First-principles data

When Ca1 Ga2 Si2 (#164) (at the lattice parameters of LaGa₂Si₂) is calculated with HSEsol+SOC, the electronic DOS in a window of about ±0.2 eV centered on the Fermi energy is 0.225 states/eV per atom.